Computed values

Calculations on PdSBr [C2/m] with DFT-HSE06 yield a calculated smallest valence-to-conduction band separation at the same k-point of 1.97 eV.